First-principles data

MgAgCu2 in I4/mmm; SG4; electronic DOS in a window of about ±0.2 eV centered on the Fermi energy 0.296 states/eV per atom; mean Fermi velocity ⟨vF⟩ 11.47 10⁵ m/s
Ir2InGa in P4/mmm; r²SCAN; electronic DOS in a window of about ±0.2 eV centered on the Fermi energy 0.293 states/eV per atom
In2RhMg6 in P-62m; HSE06; electronic DOS in a window of about ±0.2 eV centered on the Fermi energy 0.278 states/eV per atom
NbPd2 in Immm, -3% biaxial strain in the (100) plane, other dimensions held; LDA; electronic DOS in a window of about ±0.2 eV centered on the Fermi energy 0.592 states/eV per atom; mean Fermi velocity ⟨vF⟩ 5.419 10⁵ m/s
AuZr3 in Pm-3n, constrained to the Ti3Au lattice; HSE06; electronic DOS in a window of about ±0.2 eV centered on the Fermi energy 0.669 states/eV per atom
rock salt ScSe; HSE06; electronic DOS in a window of about ±0.2 eV centered on the Fermi energy 0.481 states/eV per atom; mean Fermi velocity ⟨vF⟩ 8.370 10⁵ m/s
Pt2TiZrCa in I-4m2; PBEsol; electronic DOS in a window of about ±0.2 eV centered on the Fermi energy 0.575 states/eV per atom; VRH shear modulus G 37.76 GPa; isotropic Young's modulus in the Voigt–Reuss–Hill (VRH) scheme 102.5 GPa; elastic stiffness c11 179.1 GPa; elastic stiffness c12 83.79 GPa; elastic stiffness c13 96.82 GPa
CoTa2 in I4/mcm, ε_biax = -3% in the (001) plane; HSE06; electronic DOS in a window of about ±0.2 eV centered on the Fermi energy 0.616 states/eV per atom; strain-induced change in total energy 44.16 meV per atom; mean in-plane stress σ∥ (positive = tensile) -16.11 GPa
Ni2TiZrGe4 in P4mm; PBEsol; electronic DOS in a window of about ±0.2 eV centered on the Fermi energy 0.689 states/eV per atom
Mo2PtNi in Pmm2; HSE06; electronic DOS in a window of about ±0.2 eV centered on the Fermi energy 0.514 states/eV per atom; mean Fermi velocity ⟨vF⟩ 4.886 10⁵ m/s; VRH shear modulus G 123.5 GPa; isotropic Young's modulus in the Voigt–Reuss–Hill (VRH) scheme 323.9 GPa; Poisson's ratio from the Hill-averaged bulk and shear moduli 0.311; longitudinal acoustic velocity (polycrystalline average) 5.826 km s⁻¹
PtPdTi6 in Pm-3; HSE06; electronic DOS in a window of about ±0.2 eV centered on the Fermi energy 0.823 states/eV per atom
MgNa2Ba in Fm-3m; vdW-DF3-opt2; electronic DOS in a window of about ±0.2 eV centered on the Fermi energy 0.960 states/eV per atom; mean Fermi velocity ⟨vF⟩ 3.508 10⁵ m/s
SnZn2La3 in P4/mmm, constrained to the La3Zn2Al lattice; HSE06; electronic DOS in a window of about ±0.2 eV centered on the Fermi energy 0.682 states/eV per atom
HgNi4Sb in C2/m; PBEsol; electronic DOS in a window of about ±0.2 eV centered on the Fermi energy 0.718 states/eV per atom; VRH shear modulus G 28.47 GPa; isotropic Young's modulus in the Voigt–Reuss–Hill (VRH) scheme 80.86 GPa; Poisson's ratio from the Hill-averaged bulk and shear moduli 0.420; longitudinal acoustic velocity (polycrystalline average) 4.234 km s⁻¹; aggregate shear-wave velocity VS 1.574 km s⁻¹
In2CuAgNi2 in P3m1, ε_biax = -2% in the (11-20) plane; EV93; electronic DOS in a window of about ±0.2 eV centered on the Fermi energy 0.469 states/eV per atom
GaCuRhTi in F-43m, (111) plane strained biaxially by +2.4%, remaining dimensions unchanged; r²SCAN; electronic DOS in a window of about ±0.2 eV centered on the Fermi energy 0.773 states/eV per atom; mean Fermi velocity ⟨vF⟩ 3.002 10⁵ m/s; strain-induced change in total energy 19.19 meV per atom; mean in-plane stress σ∥ (positive = tensile) 8.683 GPa
AlGaAs2 in R-3m; PBEsol; electronic DOS in a window of about ±0.2 eV centered on the Fermi energy 0.493 states/eV per atom; mean Fermi velocity ⟨vF⟩ 7.441 10⁵ m/s; direction-averaged ωp 7.000 eV; basal-plane Drude plasma energy ħω_p 6.755 eV; c-axis Drude plasma frequency 7.465 eV; mean ρ0 × λ over crystal directions 9.087 10⁻¹⁶ Ω m²
NiLiHf in I4mm; r²SCAN; electronic DOS in a window of about ±0.2 eV centered on the Fermi energy 0.382 states/eV per atom; mean Fermi velocity ⟨vF⟩ 4.483 10⁵ m/s; direction-averaged ωp 3.860 eV; basal-plane Drude plasma energy ħω_p 4.052 eV; c-axis Drude plasma frequency 3.445 eV; mean ρ0 × λ over crystal directions 16.17 10⁻¹⁶ Ω m²
Au3BaB2 in P6/mmm; r²SCAN; electronic DOS in a window of about ±0.2 eV centered on the Fermi energy 0.362 states/eV per atom; direction-averaged ωp 5.513 eV; basal-plane Drude plasma energy ħω_p 5.066 eV; c-axis Drude plasma frequency 6.313 eV; mean ρ0 × λ over crystal directions 12.34 10⁻¹⁶ Ω m²; ρ0λ within the basal plane 13.60 10⁻¹⁶ Ω m²
GaNb in Cmcm; HSEsol; electronic DOS in a window of about ±0.2 eV centered on the Fermi energy 0.185 states/eV per atom; mean Fermi velocity ⟨vF⟩ 5.107 10⁵ m/s; VRH shear modulus G 82.26 GPa; isotropic Young's modulus in the Voigt–Reuss–Hill (VRH) scheme 214.4 GPa; Poisson's ratio from the Hill-averaged bulk and shear moduli 0.303; longitudinal acoustic velocity (polycrystalline average) 5.877 km s⁻¹
AlIn3Te6 in R3; HSE06; electronic DOS in a window of about ±0.2 eV centered on the Fermi energy 0.087 states/eV per atom
SnZrMg6 in Amm2; r2SCAN+rVV10 (remark: doubtful); electronic DOS in a window of about ±0.2 eV centered on the Fermi energy 0.561 states/eV per atom
HfCuSn in F-43m; SCAN; electronic DOS in a window of about ±0.2 eV centered on the Fermi energy 0.459 states/eV per atom; mean Fermi velocity ⟨vF⟩ 6.103 10⁵ m/s
NiAs-type CrS in P6_3/mmc, constrained to the NbS lattice; HSE06; electronic DOS in a window of about ±0.2 eV centered on the Fermi energy 0.275 states/eV per atom; spin polarization P close to the Fermi level 92.64 %; maximum local spin moment 3.746 μ_B; vs lab value: unstrained CrS (C2/c): ordered moment 3.4 μB (for Cr, 77 K)
Zr2N2Te in P6_3/mmc, (0001) plane strained biaxially by +2%, remaining dimensions unchanged; r²SCAN; electronic DOS in a window of about ±0.2 eV centered on the Fermi energy 0.087 states/eV per atom; strain-induced change in total energy 13.73 meV per atom; mean in-plane stress σ∥ (positive = tensile) 6.210 GPa
Bi2GaBaLi in I-4m2, constrained to the LiBaAlBi2 lattice; r2SCAN+D3(BJ); electronic DOS in a window of about ±0.2 eV centered on the Fermi energy 0.034 states/eV per atom
Zr2Hf4Mg3 in P-1, external pressure of 1 GPa; HSE06; electronic DOS in a window of about ±0.2 eV centered on the Fermi energy 0.391 states/eV per atom
CuMn2Ge in P4/mmm; r²SCAN; electronic DOS in a window of about ±0.2 eV centered on the Fermi energy 0.653 states/eV per atom; mean Fermi velocity ⟨vF⟩ 3.598 10⁵ m/s; spin polarization P close to the Fermi level -39.82 %; maximum local spin moment 3.294 μ_B
ZnLa in Pm-3m; AM05; electronic DOS in a window of about ±0.2 eV centered on the Fermi energy 1.019 states/eV per atom; mean Fermi velocity ⟨vF⟩ 4.210 10⁵ m/s
FeTi3 in Immm; r2SCAN+rVV10; electronic DOS in a window of about ±0.2 eV centered on the Fermi energy 0.962 states/eV per atom; mean Fermi velocity ⟨vF⟩ 2.420 10⁵ m/s
SnV2 in I4/mmm, external pressure of 9 GPa; r2SCAN-L; electronic DOS in a window of about ±0.2 eV centered on the Fermi energy 0.656 states/eV per atom; mean Fermi velocity ⟨vF⟩ 3.244 10⁵ m/s
NbIr3 in P63/mmc, on the lattice of WIr3; PBEsol (remark: doubtful); electronic DOS in a window of about ±0.2 eV centered on the Fermi energy 0.339 states/eV per atom